Simulation summary

When In$_2$AlAs$_2$Sb (Imm2) (-2% uniaxial strain along [001]) is calculated with DFT (PBEsol), the E(ε) − E(0) is 1.614 meV atom⁻¹ and the σ (uniaxial, tension positive) is -0.900 GPa. We ran DFT (LDA) on 1T-SnSe2 (P-3m1) (+1.5% uniaxial strain along [1-100]) and found that its E(ε) − E(0) is 1.632 meV atom⁻¹ and its σ (uniaxial, tension positive) is 1.400 GPa. When Ba$_2$SrTi$_3$O$_9$ (P4mm) (+1.5% biaxial strain in the (100) plane) is calculated with rigid-ion Morse (force field) (remark: doubtful), the E(ε) − E(0) is 3.709 meV atom⁻¹ and the mean in-plane stress (negative in compression) is 3.074 GPa. When Ag2Ga2SeS3 (P1) (+2.4% biaxial strain in the (001) plane) is calculated with DFT (r2SCAN), the E(ε) − E(0) is 6.540 meV atom⁻¹ and the mean in-plane stress (negative in compression) is 1.978 GPa. When Ba$_2$ZrTiO$_6$ (Pmm2) (-0.75% biaxial strain in the (001) plane) is calculated with rigid-ion Morse (force field) (remark: doubtful), the E(ε) − E(0) is 1.720 meV atom⁻¹ and the mean in-plane stress (negative in compression) is -2.700 GPa. We ran MACE-MPA-0 (machine-learned potential) on WMo$_6$C$_7$ (P$\bar{6}$m2) (-0.8% biaxial strain in the (11-20) plane) and found that its E(ε) − E(0) is 3.012 meV atom⁻¹ and its mean in-plane stress (negative in compression) is -5.918 GPa. When 2H-SiC (-1.2% biaxial strain in the (10-10) plane) is calculated with PET-MAD-S 1.6 (machine-learned potential), the E(ε) − E(0) is 4.951 meV atom⁻¹ and the mean in-plane stress (negative in compression) is -6.410 GPa. We ran PET-MAD-S 1.6 (machine-learned potential) on HfSn$_3$O$_8$ (P2/m) (+1.2% biaxial strain in the (001) plane) and found that its E(ε) − E(0) is 3.312 meV atom⁻¹ and its mean in-plane stress (negative in compression) is 3.521 GPa.